{"formula": "strontium disulfide", "sg": "I4/mcm", "case": "at 1.5 gigapascals", "xc": "GGA-PBEsol", "frequency of the lowest Γ-point optical mode (negative values denote imaginary frequencies) [1/cm]": 46.41, "directionally averaged lattice thermal conductivity κ_L at room temperature [W/(m·K)]": 5.043, "κ_L (⊥ c, 300 K) [W/(m·K)]": 5.058, "κ_ph ∥ c at room temperature [W/(m·K)]": 5.013, "mean phonon thermal conductivity κ_ph at room temperature, excluding phonon-isotope scattering [W/(m·K)]": 5.071}
{"formula": "zinc orthogermanate", "sg": "Cmmm", "xc": "GGA-PBEsol", "E_f [eV per atom]": -1.53}